First-principles data

Calculations on the (001) surface of Ca2BiF (space group P21/c) (3.4 Å film) with HISS (remark: doubtful: it includes the strain energy of another functional's geometry) yield a surface energy of 0.44 J m-2.

Calculations on Ti3SnC (space group Pm-3m) with DFT-r2SCAN yield a bulk modulus B_0 of 159 GPa.

Calculations on a substitutional P impurity at the Te site (PTe) (site 2 of 2) in ordered AgGaSe0.5Te1.5 (space group C2) (1 in 12) with DFT-r2SCAN yield a substitution energy of 1.00 eV.

Calculations on AgCu7 (space group P2/m) with DFT-PBEsol yield an atomic volume of 12.0 Å³/atom.

Calculations on a thin film exposing the (110) face of MnNi2Al3 (about 8 Å thick, with Zn for the outermost Al) with DFT-PBEsol yield an E_vac − E_F of 4.75 eV.

Calculations on a substitutional Re impurity at the Ni site (ReNi) in wolframite-type nickel molybdate (1 in 4) with DFT-PBEsol (remark: not the ground state; doubtful: the moment doesn't fit the electron count, so bands are partly filled on this k-mesh) yield a net μ_spin per cell of 2.642 μ_B and a largest atomic spin magnetic moment of 1.242 μ_B.

Calculations on a sheet of PbFI (space group P4/nmm) (2 layers) with r²SCAN+rVV10 yield an electron affinity (EA) of 4.26 eV.

With r²SCAN+D3(BJ)-ATM+SOC, we obtain for an atomically thin sheet of HfPt4S4Se6 (space group Cm) (1 layer) (remark: doubtful: it includes the strain energy of another functional's geometry) a heat of formation of -0.61 eV per atom.

Calculations on Ga substituting for Pb in CsAgPbF6 (space group P312) (25% Ga) with DFT-PBEsol (remark: doubtful: two programs disagree under PBEsol) yield a net μ_spin per cell of 1 μ_B.

With DFT-PBEsol, we obtain for a thin film exposing the (110) face of Ti3Sn (about 10 Å thick, with In for the outermost Sn) an average nearest-neighbor distance of 2.834 Å, a separation of the outermost nuclei along the surface normal of 8.558 Å and a substituent–host nearest-neighbor distance in the film of 2.944 Å.

With DFT-HSE06, we obtain for a (010) film of MoPt2Si2Ge (about 9 Å thick (on the ordered crystal's own axes), with V for the outermost Si) a density of states within about 0.2 eV of the Fermi energy of 0.413 states/eV per atom.

Calculations on a neutral Pt interstitial in Pt5S4Se6 (space group P-3m1) (60-atom cell, from the pure elements) with HSE06+D3(BJ) (remark: doubtful: it includes the strain energy of another functional's geometry) yield a formation enthalpy of 1.45 eV.

Calculations on a substitutional Zn impurity at the Al site (ZnAl) in Sr3Al2Ge4 (space group C2/m) (1 in 6) with optB88-vdW (remark: doubtful: it includes the strain energy of another functional's geometry) yield a substitution energy of 0.29 eV.

Calculations on LaLu3O4Bi4S8 (space group I4mm) with r²SCAN+D3(BJ) yield a directionally averaged hole effective mass (harmonic mean) of 0.340 m_0 and an alloy formation enthalpy from the P4/nmm parent compounds LuOBiS2 and LaOBiS2 of 6.148 meV per atom.

Calculations on the (11-20) surface of In3Ga2P2Sb3 (space group R3m) (8.6 Å film) with DFT (LDA) (remark: doubtful: it includes the strain energy of another functional's geometry) yield a surface energy of 0.53 J m-2.

With DFT-HSE06, we obtain for a (100) slab of Ag3AsS4 (silver thioarsenate) (space group Pmn21) (7.7 Å film) an E_vac − E_VBM of 6.49 eV.